Computed values

r²SCAN gives tetragonal La₂Pd₃AgGe₄ (P-4m2, tetragonal) a ρλ product along the least favorable axis of 22.3 ×10⁻¹⁶ Ω m².